Q: What does evGW0@PBEsol give for InBr₃ (space group #12)?
A: The computed band gap Eg is 4.6 eV.

Q: What does HSE give for a Rb₂LiAlF₆(112̄0) slab (space group #164) (11.7 Å slab)?
A: The computed band gap Eg is 7.4 eV.